[DFT-LDA] monoclinic InGa3O6 [#8] (remark: doubtful: it includes the strain energy of another functional's geometry): formation energy = -2.04 eV per atom
[MACE-MPA-0 (machine-learned potential)] tetragonal LaNbS4 [#119]: formation energy = -1.15 eV per atom
[PBE+U] V2RhMoO8 [C2/m]: formation energy = -1.97 eV per atom
[r²SCAN] rhombohedral Y6TeO12 [#148] (remark: doubtful: it includes the strain energy of another functional's geometry): formation energy = -3.47 eV per atom